Within hybrid DFT (HSE06), an atomically thin sheet of Ga10InAlTe10Se2 is found to have a theoretical band gap of 2.06 eV.
Pb4Te3S [Pm-3m, No. 221] was studied in DFT (PBE), where its volume equals 33.6 Å³/atom.
A neutral N vacancy (V_N) (next to 4 Ti and 2 Zr) in TiZrN [Cmmm, No. 65] (simulation box of 24 atoms) was studied in DFT (r2SCAN), where its density of states within about 0.4 eV of the Fermi level equals 0.584 states/eV per atom.
Within DFT (PBEsol), Al3Ga2As4Sb [R3m, No. 160] is found to have a lowest optical phonon at the zone centre (negative if imaginary) of 39.43 cm⁻¹.
Ti3HfSi4 [Pmmm, No. 47] was studied in optB88-vdW, where its density of states within about 0.4 eV of the Fermi level equals 0.562 states/eV per atom.
Within PW91, a (001) slab of indium orthoniobate [P2/c, No. 13] (10.4 Å thick film) is found to have an ionization energy of 6.81 eV.
Within DFT (PBEsol), a neutral Al vacancy (V_Al) in AlBP2 [R3m, No. 160] (simulation box of 28 atoms) is found to have a mean outward shift of the defect site's first shell of neighbours of -0.324 Å and a largest shift of a host atom of 0.453 Å.
A (001) slab of CuAl2 [C2/m, No. 12] (9.0 Å thick film) was studied in DFT (PBE), where its surface energy equals 0.71 J/m2.
The neutral Bi self-interstitial (Bi_i) in CaZn2AsBi [P3m1, No. 156] (relative to the pure elements, supercell of 30 atoms) was studied in PET-MAD-S 1.6 (machine-learned potential), where its defect formation energy equals 2.99 eV.
Within DFT-LDA, a (10-10) slab of PdCo [P-3m1, No. 164] (4.5 Å thick film) is found to have a mean distance to the nearest neighbour of 2.415 Å, a distance between the film's outermost nuclei of 2.954 Å and a shortest distance between two atoms of 2.330 Å.
Within HSE03, Na2Se2S [Cmc21, No. 36] (remark: doubtful: it includes the strain energy of another functional's geometry) is found to have an energy of mixing from Na2S3 and Na2Se3 in the Cmc21 structure of 25.45 meV/atom.
Within DFT (PBE), a (110) slab of B2 AgSc (12.2 Å thick film) is found to have a work function of 3.60 eV.
Within GFN1-xTB (tight binding), Al2Ga2As3Sb [Pmm2, No. 25] is found to have a bulk modulus of 61 GPa.
A neutral Ga vacancy (V_Ga) in luzonite-type Ga3InAs4 (simulation box of 32 atoms) was studied in DFT-LDA (remark: doubtful: the moment doesn't fit the electron count, so bands are partly filled on this k-mesh), where its theoretical gap between filled and empty levels equals 0.000 eV.
Within PBE+D3(BJ), Hg2SeTe [Pmc21, No. 26] is found to have a volume of 32.7 Å³/atom.
The (111) surface of LuIn3 [Pm-3m] (5.2 Å film) was studied in DFT-LDA, where its work function equals 3.89 eV.
Within rev-vdW-DF2, an atomically thin sheet of 1T'-molybdenum(IV) telluride (1 monolayer) is found to have an energy of formation of -0.13 eV/atom.
Zr substituting for Y (site 3 of 3) in Y3In2Al2GaN8 [Cm] (1 in 6) was studied in DFT (PBEsol), where its substitution energy equals -0.26 eV.
Within DFT (PBEsol), the (001) surface of Rh [Fm-3m] (15.2 Å film) is found to have a mean distance to the nearest neighbour of 2.652 Å, a distance between the film's outermost nuclei of 13.14 Å and a shortest distance between two atoms of 2.626 Å.
Ti5HfN6 [C2/m, No. 12] was studied in DFT (r2SCAN), where its density of states within about 0.4 eV of the Fermi level equals 0.391 states/eV per atom.
NiAuSb2 [P-3m1, No. 164] was studied in DFT (PBE), where its density of states within about 0.2 eV of the Fermi level equals 0.446 states/eV per atom and its mean Fermi velocity equals 6.551 10⁵ m/s.
An atomically thin sheet of SnZrS2Se2 [Pm, No. 6] (2-layer slab) was studied in DFT-LDA (remark: doubtful), where its work function equals 6.34 eV.
RhLaSi3 [I4mm, No. 107] was studied in optB88-vdW (remark: doubtful: it includes the strain energy of another functional's geometry), where its energy of formation equals -0.70 eV/atom.
Within MACE-MPA-0 (machine-learned potential), Zn2CdMgO4 [P3m1, No. 156] (remark: without LO-TO splitting) is found to have a top optical phonon of 560 cm-1.